Computed values

With DFT-PBEsol, we obtain for Cd5ZnS2Se4(10-10) surface in P31m (film thickness 6.3 Å) an electron affinity of 4.01 eV.